When Co1 Ni1 Ru1 V1 [Pmmm, No. 47] is calculated with DFT-r2SCAN (remark: doubtful), the heat of formation is -0.18 eV per atom.